Simulation summary

- LaPdPt4 in P-6m2, no. 187, lithium dopant on a palladium site (LiPd), site fraction 1/6: r2SCAN meta-GGA substitution energy -0.5 eV
- In3Se8Sn3 in R-3m, no. 166, chlorine dopant on a selenium site (ClSe) (next to 1 In and 3 Sn), site fraction 1/16: r2SCAN meta-GGA substitution energy -1.5 eV
- SrAu2ZnSn in I-4m2, Al substituting for Zn, 1 in 5: HSE06 hybrid DFT substitution energy -0.2 eV
- V3C in Cmcm, Si substituting for C, 1 in 6: DFT (PBEsol) substitution energy 1.2 eV